Task: estimate the DFT-PBE result for MnZnGe (P2_1/m).
Answer: average volume per atom 14 Å³ per atom